First-principles data

1. AgInSe2 (101) deposited on ZnSnAs2 (101), fit 2: r²SCAN+rVV10 with dielectric-dependent hybrid r²SCAN band edges (remark: this method missed its lab check) VBO (AgInSe2 − ZnSnAs2) -0.49 eV, CBO (AgInSe2 − ZnSnAs2) -0.07 eV
2. Pnma BiCuS2(001) on Pnma YCuS2(100): r²SCAN+rVV10 with HSE06 band edges (remark: this method missed its lab check) VBO (BiCuS2 − YCuS2) 0.24 eV
3. Pnma LaCrO3(110) on Pnnm FeSe2(001): r²SCAN+rVV10 with HSE06 band edges VBO (LaCrO3 − FeSe2) -1.22 eV, CBO (LaCrO3 − FeSe2) 1.64 eV
4. CuCl (110) deposited on Si (110), fit 2: r²SCAN+rVV10 with HSE06 band edges (remark: this method missed its lab check) VBO (CuCl − Si) 0.02 eV
5. MgGeP2 (101) deposited on AgGaSe2 (101), fit 3: r²SCAN+rVV10 with HSE06 band edges (remark: this method missed its lab check) VBO (MgGeP2 − AgGaSe2) -0.14 eV
6. InGaAs2 (001) [zincblende (100)] deposited on ZnSnP2 (100), fit 2: r²SCAN+rVV10 with HSE06 band edges (remark: not checked against measurements) VBO (InGaAs2 − ZnSnP2) 0.40 eV, CBO (InGaAs2 − ZnSnP2) -0.76 eV
7. Sb2TeSe2 (0001) deposited on Ca2ZnN2 (001): r²SCAN+rVV10 with HSE06 band edges (remark: this method missed its lab check) VBO (Sb2TeSe2 − Ca2ZnN2) -0.40 eV
8. SrS2 (100) deposited on Cd2GeAs4 (100): r²SCAN+rVV10 with HSE06 band edges VBO (SrS2 − Cd2GeAs4) -0.36 eV, CBO (SrS2 − Cd2GeAs4) 1.26 eV